{"compound": "trigonal TiHf2C3", "space_group": "P-3m1, No. 164", "system": "neutral missing Ti atom (V(Ti)), simulation box of 24 atoms", "method": "WC", "density of states within about 0.4 eV of the Fermi level [states/eV per atom]": 0.282}
{"compound": "RuPtCu2Al8", "space_group": "C222", "system": "neutral Al vacancy (next to 11 Al, 2 Cu and 2 Pt), 36-atom cell", "method": "PBEsol", "density of states within about 0.4 eV of the Fermi level [states/eV per atom]": 0.417}
{"compound": "PtSeTe", "space_group": "P3m1", "system": "P substituting for Se, 1 in 9", "method": "rev-vdW-DF2", "remark": "doubtful: the average over energy may be far from the value at the Fermi level itself, and can even change the other way", "density of states within about 0.4 eV of the Fermi level [states/eV per atom]": 0.300}
{"compound": "Sn5CGe4", "space_group": "Imm2", "method": "PBE", "density of states within about 0.4 eV of the Fermi level [states/eV per atom]": 0.096}